First-principles data

At the r2SCAN-D4/SMD//B3LYP-D4 level, acidic Ti–O hydrolysis (cluster: Ti(OH)3-OTi(OH)3, model for: TiO2, etchant: aq. H3O⁺) (1 M etchant, +3 explicit H2O, hydrolytic cleavage) (remark: this method missed its lab check; includes the metal's uptake of water; the metal may hold too few waters; forms with a further bridge, which can be much lower, were left out) shows a ΔG of the reactant complex vs. separated reactants (25 °C) of -0.6 kJ/mol, a Gibbs free energy of activation for Ti–O bond cleavage at 25 °C relative to the separated reactants of 37.5 kJ/mol and a relative free energy of the product complex (PC) at 25 °C, with the sum of the isolated reactants set to zero of 29.5 kJ/mol.
At the PBE0-D3(BJ)/SMD//B3LYP-D4 level, the aqueous oxidation of the Si-H bond of Si(OSiH3)3-H (a cluster model of silicon's native oxide) by H2O2 (multistep oxidation in 1 M etchant with 3 extra explicit solvent waters) (remark: this method missed its lab check) shows a ΔG of the reactant complex vs. separated reactants (25 °C) of 35.8 kJ/mol, a ΔG_IM relative to the sum of the isolated reactants (adduct intermediate, T = 25 °C) of 83.1 kJ/mol, a ΔG(TS2) vs. separated reactants (O–H formation, Si–H and O–O scission, H transfer, 25 °C) of 105.2 kJ/mol and a relative free energy of the product complex (PC) at 25 °C, with the sum of the isolated reactants set to zero of -422.8 kJ/mol.
According to PBE0-D3(BJ)/SMD//B3LYP-D4, the aqueous cleavage of the As-O bond of As(OH)2-OAs(OH)2 (a cluster model of the native oxide of a III-V compound of As) by HF with H3O⁺ (3 further explicit waters, etchant at 1 mol/L, its parts already together, direct path with no adduct) (remark: this method missed its lab check) has a ΔG of the reactant complex vs. separated reactants (25 °C) of 11.3 kJ/mol, a Gibbs energy at 25 °C of the activated complex (formation of As–F, rupture of As–O, 2 hydrogen transfers) taking the separated reactants as zero of 53.4 kJ/mol and a relative free energy of the product complex (PC) at 25 °C, with the sum of the isolated reactants set to zero of -0.4 kJ/mol.
According to PBE0-D3(BJ)/SMD//B3LYP-D4, the aqueous cleavage of the Si-H bond of Si(OSiH3)(SiH3)(OH)-H (a cluster model of silicon with oxygen) by F⁻ (3 further explicit waters, etchant at 1 mol/L, associative path) (remark: this method missed its lab check) has a ΔG of the reactant complex vs. separated reactants (25 °C) of 23.1 kJ/mol, a relative Gibbs energy of TS1 (Si-F formation, 25 °C, separated reactants taken as zero) of 41.2 kJ/mol, a ΔG_IM relative to the sum of the isolated reactants (adduct intermediate, T = 25 °C) of 26.8 kJ/mol, a Gibbs energy ΔG of the second TS (silicon–hydrogen bond cleavage and 2 hydrogen transfers) relative to the separate reactants at 25 °C of 61.9 kJ/mol and a relative free energy of the product complex (PC) at 25 °C, with the sum of the isolated reactants set to zero of -62.5 kJ/mol.
According to ωB97M-V/C-PCM//B3LYP-D4, the aqueous cleavage of the Ge-Ge bond of Ge(GeH3)(OH)2-GeH3 (a cluster model of germanium) by water (helped by ethylenediamine) (3 extra explicit H2O, [etchant] = 1 M, associative pathway) (remark: this method missed its lab check) has a ΔG of the reactant complex vs. separated reactants (25 °C) of 14.2 kJ/mol, a ΔG of the first intermediate (adduct) vs. separated reactants at 25 °C of 48.4 kJ/mol, a Gibbs energy change from the separated reactants to transition state 2 (Ge–Ge bond scission) at 25 °C of 70.9 kJ/mol, a G_rel of intermediate 2 after bond scission and attachment of a new group to the center (25 °C, reference: separated reactants) of 62.8 kJ/mol, a free energy of the H-transfer transition state TS3 relative to the isolated reactants at 25 °C of 83.2 kJ/mol and a relative free energy of the product complex (PC) at 25 °C, with the sum of the isolated reactants set to zero of -0.8 kJ/mol.
According to ωB97M-V/SMD//B3LYP-D4, the aqueous reaction in which the HO2⁻ anion oxidizes the silicon–germanium bond of the SiGe model cluster SiH2F-GeH3 (multistep oxidation in 1 M etchant with 3 extra explicit solvent waters) (remark: this method missed its lab check) has a ΔG of the reactant complex vs. separated reactants (25 °C) of 23.0 kJ/mol, a ΔG_IM relative to the sum of the isolated reactants (adduct intermediate, T = 25 °C) of -38.5 kJ/mol, a G(TS2) − G(separated reactants) at 25 °C (TS2: Ge–O formation, Si–Ge and O–O cleavage) of -2.2 kJ/mol and a relative free energy of the product complex (PC) at 25 °C, with the sum of the isolated reactants set to zero of -476.0 kJ/mol.
According to DLPNO-CCSD(T)/CBS//B3LYP-D4 plus ωB97M-V/SMD solvation, the breaking of the silicon-silicon bond in SiH2(OH)-SiH2OH (a molecular model of silicon) by liquid water (associative mechanism, in pure water, 3 extra water molecules treated explicitly) (remark: this method missed its lab check) has a ΔG of the reactant complex vs. separated reactants (25 °C) of 11.5 kJ/mol, a ΔG of the first intermediate (adduct) vs. separated reactants at 25 °C of 106.4 kJ/mol, a Gibbs energy change from the separated reactants to transition state 2 (Si–Si bond scission) at 25 °C of 124.7 kJ/mol, a G_rel of intermediate 2 after bond scission and attachment of a new group to the center (25 °C, reference: separated reactants) of 83.0 kJ/mol, a Gibbs free energy of TS3 (3 H transfers) relative to the separated reactants at 25 °C of 89.1 kJ/mol and a relative free energy of the product complex (PC) at 25 °C, with the sum of the isolated reactants set to zero of -99.9 kJ/mol.
At the r2SCAN-D4/SMD//B3LYP-D4 level, the aqueous cleavage of the Ga-P bond of GaCl2(H2O)-PH2 (a cluster model of GaP) by water (3 further explicit waters, in pure water, hydrolysis) (remark: this method missed its lab check; includes the metal's uptake of water; the metal may hold too few waters) shows a ΔG of the reactant complex vs. separated reactants (25 °C) of -11.8 kJ/mol, a free energy of TS1 (H transfer) relative to isolated reactants at 25 °C of 33.8 kJ/mol, a G_rel of the intermediate (bond retained, no new ligand but H₂O on the metal, T = 25 °C, isolated reactants as zero) of 6.0 kJ/mol and a relative free energy of the product complex (PC) at 25 °C, with the sum of the isolated reactants set to zero of -13.6 kJ/mol.
According to ωB97M-V/C-PCM//B3LYP-D4, the hydrolysis of the Si–N linkage of the Si(NH2)2-NH moiety in a ring-shaped silicon nitride model cluster, Si(NH2)2NH(SiH2NH)2, in water with H3O⁺ acting as the acid (3 extra explicit H2O, [etchant] = 1 M, associative pathway) (remark: this method missed its lab check) has a ΔG of the reactant complex vs. separated reactants (25 °C) of -21.4 kJ/mol, a relative Gibbs energy of TS1 (Si-O formation, 25 °C, separated reactants taken as zero) of 1.6 kJ/mol, a ΔG of the first intermediate (adduct) vs. separated reactants at 25 °C of -9.5 kJ/mol, a G_rel of the 2nd TS (2 H transfers, T = 25 °C, zero at isolated reactants) of 17.9 kJ/mol, a ΔG of the second intermediate vs. separated reactants (adduct, 25 °C) of -17.2 kJ/mol and a Gibbs free energy of TS3 (2 H transfers) relative to the separated reactants at 25 °C of 11.3 kJ/mol.
According to r2SCAN-D4/SMD//B3LYP-D4, Si-O cleavage in Si(OH)3-OPO(OH)2 (cluster model of PSG, etchant: OH⁻, solvent: water) (3 extra explicit H2O, [etchant] = 1 M, associative pathway) (remark: this method missed its lab check) has a ΔG of the reactant complex vs. separated reactants (25 °C) of -99.2 kJ/mol, a Gibbs free energy difference ΔG at 25 °C of transition state 1 (Si-O formation accompanied by H transfer) with respect to the sum of the isolated reactants of -54.9 kJ/mol, a ΔG_IM relative to the sum of the isolated reactants (adduct intermediate, T = 25 °C) of -57.1 kJ/mol, a Gibbs free energy of TS2 (Si–O bond cleavage) relative to the separated reactants at 25 °C of -52.7 kJ/mol and a relative free energy of the product complex (PC) at 25 °C, with the sum of the isolated reactants set to zero of -92.5 kJ/mol.
According to ωB97M-V/SMD//B3LYP-D4, the reaction of HBr with InCl2(H2O)–NH2 (model compound for InN) that cleaves the In–N linkage in aqueous solution (3 more waters included explicitly, 1 mol dm⁻³ etchant with its components already associated, metal first takes up the new ligand) (remark: this method missed its lab check; includes the metal's uptake of water; the metal may hold too few waters) has a ΔG of the reactant complex vs. separated reactants (25 °C) of -58.7 kJ/mol, a relative Gibbs energy ΔG of the intermediate (bond uncleaved, incoming non-water group bound to the metal, 25 °C, separated reactants as zero) of -66.9 kJ/mol, a Gibbs free energy of TS2 (In–N bond cleavage) relative to the separated reactants at 25 °C of -15.5 kJ/mol and a relative free energy of the product complex (PC) at 25 °C, with the sum of the isolated reactants set to zero of -46.5 kJ/mol.
According to LC-ωPBE-D3(BJ)/SMD//B3LYP-D4, Si–Ge bond oxidation by peracetic acid in water (SiH(GeH3)2–GeH3 cluster model of SiGe) (multistep oxidation in 1 M etchant with 3 extra explicit solvent waters) (remark: this method missed its lab check) has a ΔG of the reactant complex vs. separated reactants (25 °C) of 19.9 kJ/mol, a free energy of TS1 with respect to the isolated reactants at 25 °C (Si–O formation with 2 H transfers) of 101.4 kJ/mol, a ΔG_IM relative to the sum of the isolated reactants (adduct intermediate, T = 25 °C) of 101.1 kJ/mol, a Gibbs energy of the second transition state relative to the separated reactants (Ge-O forms, Si-Ge breaks, O-O breaks and 2 H transfers, 25 °C) of 141.7 kJ/mol and a relative free energy of the product complex (PC) at 25 °C, with the sum of the isolated reactants set to zero of -386.0 kJ/mol.
According to PBE0-D3(BJ)/SMD//B3LYP-D4, the aqueous cleavage of the Si-As bond of SiH2(OH)-AsH2 (a cluster model of arsenic-doped silicon) by F⁻ (3 extra explicit H2O, [etchant] = 1 M, associative pathway) (remark: this method missed its lab check) has a ΔG of the reactant complex vs. separated reactants (25 °C) of 17.5 kJ/mol, a relative Gibbs energy of TS1 (Si-F formation, 25 °C, separated reactants taken as zero) of 48.5 kJ/mol, a ΔG of the first intermediate (adduct) vs. separated reactants at 25 °C of 27.7 kJ/mol, a Gibbs free energy of TS2 (Si–As bond cleavage) relative to the separated reactants at 25 °C of 36.3 kJ/mol, a G_rel of intermediate 2 after bond scission and attachment of a new group to the center (25 °C, reference: separated reactants) of 25.4 kJ/mol and a free energy of the H-transfer transition state TS3 relative to the isolated reactants at 25 °C of 26.4 kJ/mol.
At the ωB97M-V/C-PCM//B3LYP-D4 level, the cleavage of the Si–H bond in Si(SiH3)2(OH)-H (Si cluster model) by aqueous HF2⁻ (3 extra explicit H2O, [etchant] = 1 M, associative pathway) (remark: this method missed its lab check) shows a ΔG of the reactant complex vs. separated reactants (25 °C) of 19.7 kJ/mol, a relative Gibbs energy of TS1 (Si-F formation, 25 °C, separated reactants taken as zero) of 54.3 kJ/mol, a ΔG_IM relative to the sum of the isolated reactants (adduct intermediate, T = 25 °C) of 29.2 kJ/mol, a G_rel of the second TS (Si–H bond rupture with H transfer, 25 °C, zero at the isolated reactants) of 51.8 kJ/mol and a relative free energy of the product complex (PC) at 25 °C, with the sum of the isolated reactants set to zero of -57.7 kJ/mol.
According to r2SCAN-D4/SMD//B3LYP-D4, the aqueous cleavage of the Si-O bond of Si(CH(CH3)2)(OH)2-OSiH3 (a cluster model of a low-k film or a silane's monolayer) by water (associative mechanism, in pure water, 3 extra water molecules treated explicitly) (remark: this method missed its lab check) has a ΔG of the reactant complex vs. separated reactants (25 °C) of 5.7 kJ/mol, a ΔG_IM relative to the sum of the isolated reactants (adduct intermediate, T = 25 °C) of 97.5 kJ/mol and a relative free energy of the product complex (PC) at 25 °C, with the sum of the isolated reactants set to zero of 23.0 kJ/mol.
According to PBE0-D3(BJ)/SMD//B3LYP-D4, the reaction of H3PO4 with Ti(OH)3–OTi(OH)3 (model compound for TiO2) that cleaves the Ti–O linkage in aqueous solution (3 added explicit waters, c(etchant) = 1 mol/L, via initial addition of the new group to the metal) (remark: this method missed its lab check; includes the metal's uptake of water; the metal may hold too few waters; forms with a further bridge, which can be much lower, were left out) has a ΔG of the reactant complex vs. separated reactants (25 °C) of -12.4 kJ/mol, a relative Gibbs energy of TS1 (Ti-O formation, 25 °C, separated reactants taken as zero) of -0.1 kJ/mol, a ΔG for forming the first intermediate, with the bond unbroken and a new non-water ligand on the metal, from the separate reactants at 25 °C of -24.3 kJ/mol, a G(TS2) − ΣG(isolated reactants) for the Ti–O bond-forming step at 25 °C of -9.0 kJ/mol, a Gibbs free energy of the second intermediate (bond intact, new non-water ligand on the metal) relative to the separated reactants at 25 °C of -29.8 kJ/mol and a free energy of the H-transfer transition state TS3 relative to the isolated reactants at 25 °C of 3.0 kJ/mol.
At the ωB97M-V/C-PCM//B3LYP-D4 level, the aqueous cleavage of the Ge-Ge bond of GeH3-GeH3 (a cluster model of germanium) by water (direct reaction in pure water with 3 more waters included explicitly, no intermediate adduct) (remark: this method missed its lab check) shows a ΔG of the reactant complex vs. separated reactants (25 °C) of 33.5 kJ/mol, a free energy at 25 °C of the bond-cleaved intermediate with a new group on the centre, relative to the isolated reactants of 159.1 kJ/mol, a relative Gibbs energy of TS2 (hydrogen transfer, 25 °C, separated reactants as zero) of 160.8 kJ/mol and a relative free energy of the product complex (PC) at 25 °C, with the sum of the isolated reactants set to zero of 42.1 kJ/mol.
At the PBE0-D3(BJ)/SMD//B3LYP-D4 level, NH3-induced scission of the Si–O linkage of Si(OH)3-OH in the aqueous phase (3 extra explicit H2O, [etchant] = 1 M, associative pathway) (remark: this method missed its lab check) shows a ΔG of the reactant complex vs. separated reactants (25 °C) of 6.8 kJ/mol, a relative Gibbs energy of TS1 (Si-N formation, 25 °C, separated reactants taken as zero) of 57.5 kJ/mol, a ΔG of the first intermediate (adduct) vs. separated reactants at 25 °C of 41.9 kJ/mol, a ΔG of the second intermediate vs. separated reactants (adduct, 25 °C) of 103.5 kJ/mol and a relative free energy of the product complex (PC) at 25 °C, with the sum of the isolated reactants set to zero of 45.4 kJ/mol.
At the PBE0-D3(BJ)/SMD//B3LYP-D4 level, the reaction of HCl with In(OH)F(H2O)–OIn(OH)2(H2O) (model compound for In2O3) that cleaves the In–O linkage in aqueous solution (3 more waters included explicitly, 1 mol dm⁻³ etchant with its components already associated, metal first takes up the new ligand) (remark: this method missed its lab check; includes the metal's uptake of water; the metal may hold too few waters; forms with a further bridge, which can be much lower, were left out) shows a ΔG of the reactant complex vs. separated reactants (25 °C) of -85.7 kJ/mol, a relative Gibbs energy of TS1 (In-Cl formation, 25 °C, separated reactants taken as zero) of -45.9 kJ/mol, a relative Gibbs energy ΔG of the intermediate (bond uncleaved, incoming non-water group bound to the metal, 25 °C, separated reactants as zero) of -103.5 kJ/mol, a Gibbs free energy of TS2 (In–O bond cleavage) relative to the separated reactants at 25 °C of -67.6 kJ/mol and a relative free energy of the product complex (PC) at 25 °C, with the sum of the isolated reactants set to zero of -75.2 kJ/mol.
At the ωB97M-V/C-PCM//B3LYP-D4 level, the reaction of H3PO4 with GeH2(OH)–SGeH3 (model compound for GeS2) that cleaves the Ge–S linkage in aqueous solution (3 additional explicit water molecules, 1 M etchant, direct pathway without adduct formation) (remark: this method missed its lab check) shows a ΔG of the reactant complex vs. separated reactants (25 °C) of 25.7 kJ/mol, a Gibbs energy at 25 °C of the activated complex (formation of Ge–O, rupture of Ge–S, 2 hydrogen transfers) taking the separated reactants as zero of 82.5 kJ/mol and a relative free energy of the product complex (PC) at 25 °C, with the sum of the isolated reactants set to zero of 32.6 kJ/mol.
At the ωB97M-V/C-PCM//B3LYP-D4 level, the aqueous cleavage of the Si-O bond of Si(OH)2-O in the ring Si(OH)2O(Si(OH)2O)2 (a cluster model of strained SiO2) by water (helped by H3PO4) (3 extra explicit H2O, [etchant] = 1 M, associative pathway) (remark: this method missed its lab check) shows a ΔG of the reactant complex vs. separated reactants (25 °C) of 20.5 kJ/mol, a relative Gibbs energy of TS1 (Si-O formation, 25 °C, separated reactants taken as zero) of 36.3 kJ/mol, a ΔG_IM relative to the sum of the isolated reactants (adduct intermediate, T = 25 °C) of 38.0 kJ/mol, a Gibbs free energy ΔG at 25 °C of the second transition state, involving cleavage of the Si–O bond and 3 hydrogen transfers, referenced to infinitely separated reactants of 75.1 kJ/mol and a relative free energy of the product complex (PC) at 25 °C, with the sum of the isolated reactants set to zero of 35.2 kJ/mol.
According to ωB97M-V/SMD//B3LYP-D4, the aqueous oxidation of the Si-Ge bond of SiH2(GeH3)-GeH3 (a cluster model of SiGe) by ClO⁻ (3 further explicit waters, etchant at 1 mol/L, multistep oxidation) (remark: this method missed its lab check) has a ΔG of the reactant complex vs. separated reactants (25 °C) of 31.0 kJ/mol, a relative Gibbs energy of TS1 (Si-O formation, 25 °C, separated reactants taken as zero) of 47.6 kJ/mol, a ΔG_IM relative to the sum of the isolated reactants (adduct intermediate, T = 25 °C) of 42.2 kJ/mol, a Gibbs energy of the second transition state relative to the separated reactants (Ge-O forms, Si-Ge breaks and O-Cl breaks, 25 °C) of 60.3 kJ/mol and a relative free energy of the product complex (PC) at 25 °C, with the sum of the isolated reactants set to zero of -375.4 kJ/mol.
According to ωB97M-V/SMD//B3LYP-D4, the aqueous cleavage of the Ge-H bond of Ge(GeH3)(OH)2-H (a cluster model of germanium) by water (3 further explicit waters, in pure water, associative path) (remark: this method missed its lab check) has a ΔG of the reactant complex vs. separated reactants (25 °C) of 12.5 kJ/mol, a ΔG_IM relative to the sum of the isolated reactants (adduct intermediate, T = 25 °C) of 103.0 kJ/mol, a G_rel of the second TS (Ge–H bond rupture with H transfer, 25 °C, zero at the isolated reactants) of 148.1 kJ/mol and a relative free energy of the product complex (PC) at 25 °C, with the sum of the isolated reactants set to zero of -5.0 kJ/mol.
According to r2SCAN-D4/SMD//B3LYP-D4, aqueous-phase Si–H scission of SiHF2-H by HF (3 extra explicit H2O, [etchant] = 1 M, associative pathway) (remark: this method missed its lab check) has a ΔG of the reactant complex vs. separated reactants (25 °C) of 20.7 kJ/mol, a free energy of TS1 with respect to the isolated reactants at 25 °C (Si–F formation with 2 H transfers) of 21.6 kJ/mol, a ΔG_IM relative to the sum of the isolated reactants (adduct intermediate, T = 25 °C) of 5.3 kJ/mol, a G_rel of the second TS (Si–H bond rupture with H transfer, 25 °C, zero at the isolated reactants) of 35.5 kJ/mol and a relative free energy of the product complex (PC) at 25 °C, with the sum of the isolated reactants set to zero of -88.2 kJ/mol.
At the r2SCAN-D4/SMD//B3LYP-D4 level, Si(SiH3)2(OH)-SiH3 + H2O (F⁻-assisted aqueous Si–Si cleavage, Si cluster model) (3 additional explicit water molecules, 1 M etchant, direct pathway without adduct formation) (remark: this method missed its lab check) shows a ΔG of the reactant complex vs. separated reactants (25 °C) of 9.2 kJ/mol, a G(TS1) − G(separated reactants) for Si–O formation, Si–Si cleavage and H transfer at 25 °C of 85.0 kJ/mol, a free energy at 25 °C of the bond-cleaved intermediate with a new group on the centre, relative to the isolated reactants of 61.5 kJ/mol, a relative Gibbs energy of TS2 (hydrogen transfer, 25 °C, separated reactants as zero) of 55.4 kJ/mol and a relative free energy of the product complex (PC) at 25 °C, with the sum of the isolated reactants set to zero of -64.5 kJ/mol.
At the LC-ωPBE-D3(BJ)/SMD//B3LYP-D4 level, the aqueous-phase hydrolysis of the Ge-Si linkage by water in the GeH(SiH3)(OH)-SiH3 cluster representing SiGe (direct reaction in pure water with 3 more waters included explicitly, no intermediate adduct) (remark: this method missed its lab check) shows a ΔG of the reactant complex vs. separated reactants (25 °C) of 12.3 kJ/mol, a free-energy barrier from the separated reactants for Ge–O bond formation and Ge–Si bond cleavage with hydrogen transfer at 25 °C of 176.7 kJ/mol and a relative free energy of the product complex (PC) at 25 °C, with the sum of the isolated reactants set to zero of -0.2 kJ/mol.
At the r2SCAN-D4/SMD//B3LYP-D4 level, the aqueous cleavage of the In-N bond of In(OH)2(H2O)-NHIn(OH)2(H2O) (a cluster model of InN) by HF2⁻ (3 further explicit waters, etchant at 1 mol/L, a path on which the metal first binds the new group) (remark: this method missed its lab check; includes the metal's uptake of water; the metal may hold too few waters; forms with a further bridge, which can be much lower, were left out) shows a ΔG of the reactant complex vs. separated reactants (25 °C) of -51.5 kJ/mol, a relative Gibbs energy of TS1 (In-F formation, 25 °C, separated reactants taken as zero) of -30.3 kJ/mol, a ΔG for forming the first intermediate, with the bond unbroken and a new non-water ligand on the metal, from the separate reactants at 25 °C of -68.7 kJ/mol, a G(TS2) − ΣG(isolated reactants) for the In–F bond-forming step at 25 °C of -21.3 kJ/mol, a Gibbs free energy of the second intermediate (bond intact, new non-water ligand on the metal) relative to the separated reactants at 25 °C of -76.8 kJ/mol and a ΔG(TS3, In–N cleavage) vs. separated reactants at 25 °C of -5.7 kJ/mol.
At the r2SCAN-D4/SMD//B3LYP-D4 level, the cleavage of the Si–H bond in SiH(SiH3)2-H (Si cluster model) by aqueous HF2⁻ (6 extra explicit H2O, [etchant] = 1 M, associative pathway) (remark: this method missed its lab check) shows a ΔG of the reactant complex vs. separated reactants (25 °C) of 32.1 kJ/mol, a relative Gibbs energy of TS1 (Si-F formation, 25 °C, separated reactants taken as zero) of 85.4 kJ/mol, a ΔG_IM relative to the sum of the isolated reactants (adduct intermediate, T = 25 °C) of 72.3 kJ/mol, a G_rel of the second TS (Si–H bond rupture with H transfer, 25 °C, zero at the isolated reactants) of 79.4 kJ/mol and a relative free energy of the product complex (PC) at 25 °C, with the sum of the isolated reactants set to zero of -25.5 kJ/mol.
At the DLPNO-CCSD(T)/CBS//B3LYP-D4 plus ωB97M-V/SMD solvation level, the aqueous cleavage of the Ge-Ge bond of GeH3-GeH3 (a cluster model of germanium) by HF (3 additional explicit water molecules, 1 M etchant, direct pathway without adduct formation) (remark: this method missed its lab check) shows a ΔG of the reactant complex vs. separated reactants (25 °C) of 29.8 kJ/mol and an activation free energy with respect to the isolated reactants at 25 °C (Ge–Ge scission with Ge–F formation and 4 H transfers) of 171.9 kJ/mol.
According to r2SCAN-D4/SMD//B3LYP-D4, the aqueous-phase hydrolysis of the In-As linkage by water in the InCl2(H2O)-AsH2 cluster representing InAs (neat H₂O, hydrolytic route, 3 added explicit H₂O) (remark: this method missed its lab check; includes the metal's uptake of water; the metal may hold too few waters) has a ΔG of the reactant complex vs. separated reactants (25 °C) of 1.7 kJ/mol, a free energy of TS1 (H transfer) relative to isolated reactants at 25 °C of 73.1 kJ/mol, a G_rel of the intermediate (bond retained, no new ligand but H₂O on the metal, T = 25 °C, isolated reactants as zero) of 34.7 kJ/mol, a Gibbs free energy of TS2 (In–As bond cleavage) relative to the separated reactants at 25 °C of 47.3 kJ/mol and a relative free energy of the product complex (PC) at 25 °C, with the sum of the isolated reactants set to zero of 42.9 kJ/mol.
At the PBE0-D3(BJ)/SMD//B3LYP-D4 level, the Si(NH2)2F-NHSiH3 + N(CH3)4⁺/OH⁻ reaction in water (Si–N cleavage, silicon nitride cluster model) (associative route in 1 M pre-associated etchant with 3 extra explicit solvent waters) (remark: this method missed its lab check) shows a ΔG of the reactant complex vs. separated reactants (25 °C) of 21.6 kJ/mol, a Gibbs free energy difference ΔG at 25 °C of transition state 1 (Si-O formation accompanied by H transfer) with respect to the sum of the isolated reactants of 46.0 kJ/mol, a ΔG of the first intermediate (adduct) vs. separated reactants at 25 °C of -9.3 kJ/mol, a relative Gibbs energy of TS2 (hydrogen transfer, 25 °C, separated reactants as zero) of 26.9 kJ/mol, a ΔG of the second intermediate vs. separated reactants (adduct, 25 °C) of 30.5 kJ/mol and a relative free energy of the product complex (PC) at 25 °C, with the sum of the isolated reactants set to zero of -32.5 kJ/mol.
At the ωB97M-V/C-PCM//B3LYP-D4 level, the aqueous cleavage of the Al-O bond of Al(OH)F(H2O)-OAl(OH)2(H2O) (a cluster model of Al2O3) by H2O2 (keeping its O-O bond) (3 further explicit waters, etchant at 1 mol/L, a path on which the metal first binds the new group) (remark: this method missed its lab check; includes the metal's uptake of water; the metal may hold too few waters; forms with a further bridge, which can be much lower, were left out) shows a ΔG of the reactant complex vs. separated reactants (25 °C) of -8.8 kJ/mol, a relative Gibbs energy of TS1 (Al-O formation, 25 °C, separated reactants taken as zero) of -12.2 kJ/mol, a ΔG for forming the first intermediate, with the bond unbroken and a new non-water ligand on the metal, from the separate reactants at 25 °C of -29.8 kJ/mol, a G_rel of the 2nd TS (3 H transfers, T = 25 °C, zero at isolated reactants) of -4.7 kJ/mol, a Gibbs free energy of the second intermediate (bond intact, new non-water ligand on the metal) relative to the separated reactants at 25 °C of -40.8 kJ/mol and a ΔG(TS3, Al–O cleavage) vs. separated reactants at 25 °C of 18.1 kJ/mol.